We ran rev-vdW-DF2 on an ordered monolayer of the phosphonic acid C10H6F17O3P (R-PO(OH)2 → RPO3H* + ½ H2, R = 1H,1H,2H,2H-perfluorodecyl) on bare Pt(111) substrate (1-molecule cell, 3 molecules/nm²) (remark: this kind of calculation missed its lab check) and found that its monolayer thickness (from the uncoated surface's top atom to the molecules', not counting H) is 13.3 Å. When an ordered monolayer of the thiol C11H24S (R-SH → RS* + ½ H2, R = undecyl) on bare Rh(111) substrate (2-molecule cell, 4.6 molecules/nm²) is calculated with rev-vdW-DF2 (remark: this kind of calculation missed its lab check), the monolayer thickness (from the uncoated surface's top atom to the molecules', not counting H) is 13.1 Å. We ran rev-vdW-DF2 on an ordered monolayer of the sulfonic acid C4H10O3S (R-SO3H → RSO3* + H*, R = butyl, H* on a surface anion) on bare monoclinic ZrO2(-111) substrate (1-molecule cell, 2.25 molecules/nm²) (remark: this kind of calculation missed its lab check) and found that its monolayer thickness (from the uncoated surface's top atom to the molecules', not counting H) is 3.3 Å. When an ordered monolayer of the carboxylic acid C12H24O3 (R-COOH → RCOO* + H*, R = 11-hydroxyundecyl, H* on a surface anion) on clean rutile SnO2 (110) surface (1-molecule cell, 2.33 molecules/nm²) is calculated with rev-vdW-DF2 (remark: this kind of calculation missed its lab check; sensitive to the slab's thickness), the monolayer thickness (from the uncoated surface's top atom to the molecules', not counting H) is 7.9 Å.